First-principles data

Crystal & Case & Theory & Remark & Quadrupole coupling C_Q of ¹¹⁵In [MHz] \\
\hline
amorphous InGaZnO4 & In atom (bonded to 4 O; to 5 O without the defect; 1.69 Å from the defect) at an O vacancy (charge +2; the missing O was bonded to 1 In, 1 Ga and 1 Zn; nearest metals In at 1.7 Å, Zn at 2.1 Å, Zn at 3.0 Å, Ga at 3.1 Å and Ga at 3.4 Å) & LAK on r2SCAN geometries & such values missed their lab check, which had only other elements; a learned potential made the glass; includes a lasting rearrangement of the glass & -318 \\